Simulation summary

Q: What does HSE06 give for strontium aluminum carbide (SrAl₂C₂) (No. 164)?
A: The calculated band gap is 1.12 eV.

Task: estimate the r2SCAN result for scandium platinum gallium germanide (Sc₂Pt₂Ga₃Ge) (No. 8).
Answer: calculated band gap 0.00 eV

Q: What does r2SCAN give for RaB₂F₈ (No. 12)?
A: The calculated band gap is 9.03 eV.

Task: estimate the HSE06 result for MgF₂ (magnesium difluoride) (No. 60).
Answer: calculated band gap 9.66 eV
When MgF2 (P42/mnm) is measured, the band gap is 12.0 eV.

Q: What does HSE06 give for C₆H₂₂N₄O₁₆P₄Zn₄ (No. 2)?
A: The calculated band gap is 6.34 eV.

Task: estimate the HSE06 result for nickel titanium telluride (NiTi₂Te₄) (No. 12).
Answer: calculated band gap 0.00 eV

Q: What does HSE06 give for potassium copper palladium fluoride (K₃CuPd₂F₉) (No. 12)?
A: The calculated band gap is 3.10 eV.

Task: estimate the HSE06 result for CoPO₃F·3H₂O (No. 2).
Answer: calculated band gap 4.66 eV